* a parallel bilayer of H-MoTe2 sliding from AbA BcB to AbA CaC stacking, at -2% biaxial strain, sites lettered from the bottom, anions in capitals: HSE06-D3(BJ) on r2SCAN+rVV10 geometries (remark: not checked against measurements) change in the electrostatic potential step (vacuum above minus below) 83.3 mV, switchable 2D polarization (half the magnitude of the change in the vertical dipole per area) 0.369 pC/m
* α-In₂Se₃ bilayer whose upper layer (4-fold side up) shifts laterally from BaCcB to CbAaC over an AbBcA lower layer (4-fold side down), under +4% biaxial strain, stacking listed bottom to top, anions in uppercase: HSE06-D3(BJ) on r2SCAN+rVV10 geometries (remark: not checked against measurements) change in the electrostatic potential step (vacuum above minus below) -8.0 mV, switchable 2D polarization (half the magnitude of the change in the vertical dipole per area) 0.036 pC/m
* antiparallel HfSe₂ bilayer undergoing an interlayer translation from the AbC AcB to the AbC BaC registry, under -4% biaxial strain, stacking listed bottom to top, anions in uppercase: LDA (remark: not checked against measurements; rough, as the gap is nearly or fully closed) change in the electrostatic potential step (vacuum above minus below) -59.1 mV, switchable 2D polarization (half the magnitude of the change in the vertical dipole per area) 0.262 pC/m, sliding barrier 11.74 meV per unit cell, sliding barrier per area 1.090 meV/Å², peak interlayer shear stress 269 MPa
* an antiparallel bilayer of ZrSe2 sliding from AbC AcB to AbC BaC stacking, under a vertical pressure of 2 GPa, sites lettered from the bottom, anions in capitals: HSE06-D3(BJ) on r2SCAN+rVV10 geometries (remark: not checked against measurements) change in the electrostatic potential step (vacuum above minus below) -138.4 mV, switchable 2D polarization (half the magnitude of the change in the vertical dipole per area) 0.613 pC/m